Calculated properties

crystal	space group	system	functional	remark	result
aqueous GeH2F-SiH3 + HF2⁻ reaction (Ge–Si cleavage, SiGe cluster model)	-	3 additional H2O treated explicitly, etchant at 1 mol dm⁻³, associative route as a second alternative to the lowest found	DLPNO-CCSD(T)/CBS//B3LYP-D4 plus ωB97M-V/SMD solvation	this method missed its lab check; rough, as a constrained structure stands in for a saddle; ωB97M-V's barriers for Ge and SiGe are far above those from measured etch rates	Gibbs free energy barrier at 25 °C (largest rise from the reactants or any preceding minimum) 168.6 kJ/mol
interstitial Ag atom in a-SiO2 with an OH:Si ratio of 1:6	-	q = +1 e, Fermi level in mid-gap, arithmetic mean over the global-minimum sites of the cells	DD-PBE0 on r2SCAN geometries	not checked against measurements; the glass is a bond-switching model	solution energy relative to a free Ag atom -1.96 eV
hydroxylated monoclinic HfO2(-111), with 2.3 terminal OH and 2.3 bridging OH per nm²	-	band of the scissor of CH2 bonded to two C (one mode per cell) at the reacting site after the step O-H* + Ru(EtCp)(dmpd) → O-Ru(EtCp)* + Hdmpd (dmpd = 2,4-dimethylpentadienyl), 1.3 nm² cell	rev-vdW-DF2	not checked against measurements; the product may have lower forms	per-cell infrared absorption intensity for light polarized normal to the surface 1.0 km/mol
perovskite-phase LaLuO3	-	epitaxial (110) film, in-plane biaxial strain of -2%, orthorhombic Pnma, pseudocubic a ≤ b, monodomain, 0 K, strain held fixed	GGA-PBEsol	not checked against measurements	average static dielectric constant 29.2; out-of-plane static dielectric constant 26.1; a-axis static dielectric constant 27.7; static dielectric constant along b 27.7; c-axis static dielectric constant 32.2
Ti2N	P42/mnm	Na migration by the vacancy mechanism, on Ti's site, paired with a vacancy of Ti	PBEsol on r2SCAN geometries	the same calculation in r2SCAN missed its lab check	activation energy of diffusion at a fixed vacancy concentration 2.01 eV
am-Ga2O3	-	Ga atom (bonded to 4 O at 1.84 to 1.96 Å), non-defective cell, melt-quench realization 5	r²SCAN	such values missed their lab check; a learned potential made the glass	⁷¹Ga quadrupolar coupling constant C_Q 16.3 MHz; asymmetry ηQ of the quadrupole coupling tensor 0.46
ZB Zn0.67Mg0.33O containing indium dopants on 8.33% of cation sites and compensating cation vacancies at a site fraction of 4.17%	-	fully relaxed, single Zn26Mg16In4O48 SQS	GGA-PBEsol	not checked against measurements	lattice constant a 4.596 angstrom
iodine transfer from SiBrI* to the Sc/Si-terminated ScSi(010) surface (c < a < b axis convention) to give SiBr* and I*	-	-	harmonic transition-state theory on rev-vdW-DF2	this method missed its lab check on barriers; no saddle was found on the path; further bonds break past the saddle	log10(kf/s⁻¹) at 200 °C 11.4; log10(kf/s⁻¹) at 300 °C 11.8; log10(kf/s⁻¹) at 400 °C 12.1
Si(110), with one H on each top Si atom	-	etch step H2O2(g) → H2O (near the surface, with no covalent bond to it) + O (on the site's own Si and its neighbour Si), with the surface's Si-Si parted (the first reaction of H2O2 near the Si-Si back bond of (*Si)(*SiH)SiF2; once the site has reacted with 1 HF), 1.25 nm² cell	transition-state theory on HSE06-D3(BJ)//r2SCAN+rVV10 with a ωB97M-V cluster correction	r2SCAN+rVV10 missed its lab check on barriers; another bond may react more easily	log10 of the elementary-step rate per free surface site in s⁻¹ from the gas at p = 1 Torr and T = 25 °C -7.6; log10 of the elementary-step rate per free surface site in s⁻¹ from the gas at p = 1 Torr and T = 250 °C -3.6; log10 of the elementary-step rate per free surface site in s⁻¹ from the gas at p = 1 Torr and T = 600 °C -1.3; log10 k (k in s⁻¹, reaction from the adsorbed state, 25 °C) -1.9; log10 k (k in s⁻¹, reaction from the adsorbed state, 250 °C) 3.8; log10 k (k in s⁻¹, reaction from the adsorbed state, 600 °C) 6.9
Si2Ta	P6222	Sc-on-Ta substitution (Sc_{Ta}), element-rich limits at μi = μi(pure element) or where a vacancy formation energy reaches zero, other compounds neglected	optB86b-vdW on r2SCAN geometries	not checked against measurements	dissolution energy of Sc from bulk Sc (Ta-rich) -0.03 eV; dissolution energy of Sc from bulk Sc (Si-rich) -1.39 eV
vacancy on the Ga site near the interface of Si3N4 on both polar surfaces of Al0.25Ga0.75N	-	5.8 Å deep in Al0.25Ga0.75N, measured from interface 1 (metal-polar (0001) face of Al0.25Ga0.75N against Si3N4), 4 N neighbours	HSE06	one site in one model; the defect moves or rebonds away from this site; this method missed its lab check	effective U for charge state +3 1.11 eV; effective U for charge state +2 -0.11 eV; effective U for charge state +1 -0.01 eV; effective U for charge state 0 0.51 eV
the reaction Ru(C2H5)Cl(CO)3* + H* → RuCl(CO)3* + C2H6* on Al/Ru-terminated RuAl(110)	-	-	harmonic transition-state theory on rev-vdW-DF2	this method missed its lab check on barriers; a ligand is bound by another atom than usual	log10(kf/s⁻¹) at 200 °C, per site at unit coverages -6.7; log10(kf/s⁻¹) at 300 °C, per site at unit coverages -2.9; log10(kf/s⁻¹) at 400 °C, per site at unit coverages -0.2
Ge in hcp Ru at the symmetric tilt grain boundary with boundary plane (11-24) and rotation axis [1-100]	-	areal solute density 1/0.65 nm⁻²	r²SCAN	not checked against measurements; the host has moments that may be an artifact	surface segregation energy from a substitutional site in bulk Ru, solute at its most stable site on either fracture surface (negative if bound) -2.61 eV
RuTi	Pm-3m	Re-on-Ru substitution (Re_{Ru}), element-rich limits at μi = μi(pure element) or where a vacancy formation energy reaches zero, other compounds neglected	r²SCAN	not checked against measurements	dissolution energy of Re from bulk Re (Ru-rich) 0.50 eV; dissolution energy of Re from bulk Re (Ti-rich) -1.20 eV
adsorbed CH3CH2O on Mo(110) with preadsorbed I at 5.3 atoms/nm²	-	simulation cell of 1.12 nm² in the surface plane	rev-vdW-DF2	the layer rearranges into a higher form than its reference, and a lower one may exist	net atoms-in-molecules (AIM) charge of the adsorbate -0.63 e; ΔΦ (after minus before adsorption) -0.31 eV; wavenumber of the stiffest harmonic adsorbate mode 3036 cm-1
wurtzite ZnO with Ti on 4.17% of the cation sites and compensating vacancies on 4.17% of the cation sites	-	stress-free, one quasi-random Zn44Ti2O48 cell, uniform polarization reversal through the layered hexagonal structure	HSE06 on r2SCAN+rVV10 geometries	-	calculated Eg (at the transition state) 2.86 eV
bare, distorted (100) surface of cubic TaN	-	F atom (bonded to Si) of intact adsorbed SiF4, adsorption density 0.65 nm⁻²	RPBE ΔSCF on r2SCAN+rVV10 geometries	not checked against measurements; the thin slab distorts; the surface is metastable, as it has a lower form; partly dissociated, with a bond stretched by over 18%; the slab is probably too thin, so it may be 0.4 eV off	F 1s BE shift (after adding the work function of the surface without adsorbates, reference: F attached to Si in SiF4 vapor) -5.18 eV
Al3InP4	P-43m	interstitial N atom (N_{i}), chemically ordered alloy	r2SCAN with HSE06 band edges	a lower state may be missing; a charge may not be stable; the host's gap may be too narrow	(2+/+) CTL above the VBM 0.14 eV; (2+/+) CTL below the CBM 2.26 eV
aqueous conversion of [Cu(C4H4O5)(H2O)3]⁻ (roughly seesaw, singlet, ligand bound by 1 carboxyl O, protonated at alcohol O) to [Cu(C4H4O5)(H2O)]⁻ (T-shaped, singlet, ligand bound by 1 alcohol OH and 1 carboxyl O, protonated at coordinated alcohol O)	-	balanced by liquid water; ligand, in any protonation state: L-malate	PBE0-D3(BJ)/SMD//B3LYP-D4 with no outer waters	not checked against measurements	standard free energy change ΔG° at 25 °C -12.5 kJ/mol
C	Fd-3m	Ni at a substitutional site (Ni_{C}), charge +1, spin 1/2, about C2v symmetry, nucleus: C with 4 C at 1.51 to 1.55 Å, 2.62 Å from the atom with the most spin, mean of 4 alike	HSE06	-	smallest-magnitude principal value of the ¹³C hyperfine tensor 3.98 MHz; middle principal component of the carbon-13 HFC tensor (ordered by magnitude) 4.55 MHz; largest-magnitude principal component of the carbon-13 HFC tensor 8.15 MHz; core polarisation term of the ¹³C isotropic HFCC -1.13 MHz
NiCl2(10-14) carrying one additional NiCl2 formula unit	-	reaction Ni* + Cl* + CH3OH(g) → Ni(OCH3)* + HCl(g) at the added Ni atom (originally bonded to 4 Cl), lateral cell area of 1.44 nm²	r2SCAN+rVV10	not checked against measurements	reaction energy of the ligand's uptake 0.20 eV
amorphous indium-gallium oxide (3:1 In:Ga)	-	O atom (bonded to 4 In; 3.98 Å from the defect) (the higher in shift of 2 such) at interstitial H (charge +1; as a hydroxyl; nearest metals In at 2.6 Å, In at 2.6 Å, In at 2.6 Å, In at 2.8 Å and In at 3.2 Å)	r²SCAN	not checked against measurements; a learned potential made the glass; includes a lasting rearrangement of the glass; without the cell's charged background, about 0.2 eV higher per unit of positive charge; with the core hole its sign may differ	initial-state O 1s core-level shift (CLS) from the mean O binding energy in the defect-free film 0.37 eV; initial-state contribution to the O 1s binding energy shift, referenced to the same atom with no defect present 0.01 eV
Al8As7Sb	F-43m	Ni-on-Al substitution (Ni_{Al}), ordered alloy, 16e site, first shell of 3 As and 1 Sb atoms, mean neighbour distance 2.49 Å	HSE06	-	d_min(Ni–As), q = 0 2.38 angstrom; nickel displacement from the lattice site in the 0 charge state 0.20 angstrom; d_min(Ni–As), q = -1 2.41 angstrom; nickel displacement from the lattice site in the -1 charge state 0.16 angstrom
α-cristobalite SiO2(101) with 4.9 single silanols per nm²	-	N atom (in C6H17N3Zr; bonded to 2 C and Zr; one of 2 alike) of the adsorbed product of the step O-Zr(NMe2)3* + O → O-Zr(NMe2)2(NMeCH2)* + OH (earlier: Zr(NMe2)4 binds at O-H and loses NMe2 as HNMe2), coverage 0.61 per nm²	PBEsol ΔSCF on r2SCAN+rVV10 geometries	its lab check passed, but had no case like this; the product may have lower forms	binding energy Eb of the nitrogen 1s level with respect to the vacuum level of the surface without adsorbates (calibrated to one measured line) 402.88 eV
Zn on Al's site near the interface of amorphous Al2O3 on amorphous InGaZnO4	-	0.0 Å into the amorphous InGaZnO4 from interface 1, at a site bonded to 5 O	HSE06	one site in one model	total spin magnetization in charge state 0 1 μ_B; shortest bond distance from the Zn atom, to a neighbouring O, charge state 0 1.864 angstrom; IAO-based partial atomic charge on Zn at total charge 0 1.58 e; maximum on-site spin moment from Hirshfeld partitioning, on O, charge state 0 0.69 μ_B
a-In–Ga–Zn–O with cation ratio In:Ga:Zn = 3:1:1	-	In atom (neighbours O at 2.07, 2.08, 2.09 and 2.33 Å; nearest metal Ga at 2.94 Å; 2.96 Å from the defect) at an O vacancy holding one H (charge 0; as H on metal; the missing O was bonded to 1 In and 3 Zn; nearest metals Zn at 2.0 Å, Zn at 2.0 Å, In at 2.2 Å, Zn at 2.8 Å and In at 3.0 Å)	r²SCAN	not checked against measurements; a learned potential made the glass; it may ionize in a larger cell; this method's Ga and In couplings were 30 to 70% too small in two measured radicals; the isotropic part lacks core polarization; this form is never the stable one in HSE06	¹¹⁵In isotropic hyperfine coupling constant 2212 MHz; ¹¹⁵In HFCC (smallest-magnitude principal component) 2166 MHz; principal hyperfine parameter Aii of ¹¹⁵In (second largest in magnitude) 2171 MHz; principal value of A(¹¹⁵In) with the largest magnitude 2300 MHz
gas-phase protolysis Ti(N(CH3)2)2Cl2 + HI → Ti(N(CH3)2)Cl2I + HN(CH3)2	-	-	PW6B95-D3(BJ)//ωB97X-D3(BJ)	the same calculation in ωB97M-V missed its lab check on transition metals' reaction enthalpies	ΔH_rxn at 298 K -44.2 kJ/mol
(110) surface of tungsten, initially bare, with 21.2 hydrogen atoms added per square nanometer	-	recoil ejection of W from the surface, kick along the outward normal to the W atom, which has 10 W-W and 4 W-H bonds to the surface and lies 1.21 Å below the highest atom, 0.85 nm² cell at 0 K, one trajectory after a recoil of 10.82 eV, the departing fragment being the kicked atoms with any ligands that hung on them, less any that have broken away	r2SCAN molecular dynamics	-	rise of the departing fragment at a time of 216.29 fs 3.50 angstrom; rise of the departing fragment at a time of 308.64 fs 4.01 angstrom; rise of the departing fragment at a time of 387.36 fs 4.51 angstrom; rise of the departing fragment at a time of 468.47 fs 5.01 angstrom
Sb-doped 2H-MoSe2 (P63/mmc) with 1% of Se sites substituted (3.2×10²⁰ cm⁻³)	-	layered bulk crystal, periodically repeated neutral dopants, lattice parameters fixed at the undoped r2SCAN+rVV10 values	r2SCAN+rVV10	not checked against measurements	average relative lattice constant change expected on relaxing the supercell 0.005 %; Δc/c upon cell relaxation -0.269 %; basal-plane strain upon cell relaxation 0.142 %; dopant lattice expansion coefficient β = (Δa/a)/N 0.16 Å3; calculated ΔEg from dopant-induced strain only -0.016 eV
c-BN	-	native B interstitial (B_{i}), total spin moment of 1 μB in the +2 charge state and 0 μB in the +1 charge state	HISS	one charge is never the lowest (negative U); one vibration describes it poorly; such values missed their lab check	electron–phonon coupling strength (Huang–Rhys factor) in charge state +2, from the geometry of charge state +1 13; effective vibrational energy ħΩ of the charge +2 state along the +2/+1 configuration coordinate 92 meV; electron–phonon coupling strength (Huang–Rhys factor) in charge state +1, from the geometry of charge state +2 32; effective vibrational energy ħΩ of the charge +1 state along the +2/+1 configuration coordinate 94 meV
p(2×2)-O/Ir(111) (0.25 ML, fcc hollow)	-	surface Ir atom (bonded to 9 Ir, and to Si of the adsorbate; 1.2 Å below the adsorbate-free surface's top heavy atom) beside intact adsorbed SiH3, adsorption density 0.98 nm⁻²	RPBE ΔSCF on r2SCAN+rVV10 geometries	its lab check passed, but had no case like this; at best metastable, as a reacted form is lower	BE(Ir 4f7/2) relative to the Fermi edge with single-line experimental calibration 60.24 eV; iridium 4f7/2 core-electron binding energy shift (ΔCEBE) from the same level in the substrate -0.57 eV
zinc-blende AsGa	-	Ga–Si defect pair (Ga_{As}–Si_{As}), charge +1, spin 1, about Cs symmetry, nucleus: Si with 4 Ga at 2.36 to 2.45 Å, part of the defect, 4.05 Å from the atom with the most spin	HSE06	the ground state is unsure; the isotropic part lacks core polarization	isotropic HFCC of ²⁹Si -0.08 MHz; axial spin-dipolar term b of the ²⁹Si A-tensor (A∥ = a_iso + 2b) 0.81 MHz